amorphous In2O3, O atom (of a hydroxyl; neighbours In at 2.18 Å (which has 6 O), In at 2.18 Å (5 O), In at 2.57 Å (6 O); H at 0.970 Å; 0.97 Å from the defect) at interstitial H (charge +1; as a hydroxyl; nearest metals In at 2.6 Å, In at 2.6 Å, In at 2.8 Å, In at 2.8 Å and In at 3.5 Å) | HSE06 on r²SCAN geometries (remark: such values missed their lab check; a learned potential made the glass) | nuclear quadrupole coupling constant C_Q of ¹⁷O: -5.89 MHz | quadrupole asymmetry parameter η: 0.80